{"compound": "intermetallic MgAg₂In", "space_group": "Fm3̄m", "method": "DFT (PBEsol)", "remark": "not checked against measurements; the lattice has imaginary phonons at 295 K in one or more functionals", "ρ₀ × λ, isotropic constant electron mean free path [×10⁻¹⁶ Ω m²]": 11.8}
{"compound": "strontium nickel germanide (SrNi₃Ge₂)", "space_group": "P6₃/mmc", "system": "r2SCAN-optimized geometry", "method": "DFT (PBEsol)", "ρ₀λ product along a (constant mean free path approximation) [×10⁻¹⁶ Ω m²]": 9.11, "product of bulk resistivity and electron mean free path for current along c, with constant mean free path [×10⁻¹⁶ Ω m²]": 96.5, "resistivity-mean free path product ρλ in the constant-λ approximation (from the orientationally averaged conductivity) [×10⁻¹⁶ Ω m²]": 13.1}
{"compound": "barium copper arsenide (BaCu₆As₂)", "space_group": "P4/mmm", "system": "r2SCAN-optimized geometry", "method": "DFT (PBEsol)", "ρ₀λ product along a (constant mean free path approximation) [×10⁻¹⁶ Ω m²]": 13.4, "product of bulk resistivity and electron mean free path for current along c, with constant mean free path [×10⁻¹⁶ Ω m²]": 24.8, "resistivity-mean free path product ρλ in the constant-λ approximation (from the orientationally averaged conductivity) [×10⁻¹⁶ Ω m²]": 15.9}
{"compound": "intermetallic TiPt₈", "space_group": "I4/mmm", "system": "r2SCAN-optimized geometry", "method": "DFT (r2SCAN)", "ρ₀λ product along a (constant mean free path approximation) [×10⁻¹⁶ Ω m²]": 7.88, "product of bulk resistivity and electron mean free path for current along c, with constant mean free path [×10⁻¹⁶ Ω m²]": 7.01, "resistivity-mean free path product ρλ in the constant-λ approximation (from the orientationally averaged conductivity) [×10⁻¹⁶ Ω m²]": 7.57}